DFT results

RPA@r2SCAN gives LiO$_{3}$V in Cm (remark: doubtful: it includes the strain energy of another functional's geometry) a ΔE$_{f}$ of -2.34 eV atom⁻¹.

DFT-r2SCAN predicts that Al$_{3}$GaInP$_{5}$ in Imm2 has a ΔE$_{f}$ of -0.62 eV atom⁻¹.

PET-OMat-S (machine-learned potential) predicts that CsCd4P3 in P4/mmm has a G$_{H}$ of 14.48 GPa, an isotropic Young's modulus in the Voigt–Reuss–Hill (VRH) scheme of 36.84 GPa, a C$_{11}$ of 69.39 GPa, a C$_{12}$ of 13.93 GPa, a C$_{13}$ of 10.97 GPa and a C$_{33}$ of 40.11 GPa.

DFT-r2SCAN gives GeNbSi3Ti in C2, #5 a DOS near E$_{F}$ (about ±0.2 eV) of 0.247 states/eV per atom, a direction-averaged ω$_{p}$ of 4.227 eV and a product of resistivity and electron mean free path, averaged over directions of 21.22 10⁻¹⁶ Ω m².

DFT-r2SCAN gives SrLa in P-3m1 (remark: doubtful) a mean carrier speed at the Fermi energy of 2.006 10⁵ m/s.

PET-OMAD-S (machine-learned potential) predicts that CaZnSi in P4/nmm has a lowest zone-centre optic mode frequency (negative when imaginary) of 115.0 cm-1.

CHGNet 0.3.0 (machine-learned potential) gives CGe in P$\bar{6}$m2 ((0001) biaxial strain, ε = -2%) a lowest zone-centre optic mode frequency (negative when imaginary) of 50.51 cm-1.

DFT-PBEsol predicts that TiRhCuAl in F-43m has a C$_{44}$ of 94.17 GPa, a Poisson's ratio (Hill) of 0.359, a speed of sound (longitudinal, polycrystalline) of 5.865 km s⁻¹, a v$_{t}$ (polycrystal) of 2.747 km s⁻¹ and a Debye temperature from elastic wave velocities of 385.3 K.